Calculated properties

subsurface interstitial Si under the Mo(111) surface, 1.9 Si atoms/nm², most stable site 2.15 to 4.3 Å deep / rev-vdW-DF2 / Si vibrational frequency (lowest of three modes, frozen lattice) 368 cm⁻¹ / Si vibrational frequency (second highest of three modes, frozen lattice) 385 cm⁻¹ / highest of the three Si normal-mode frequencies in a rigid host 570 cm⁻¹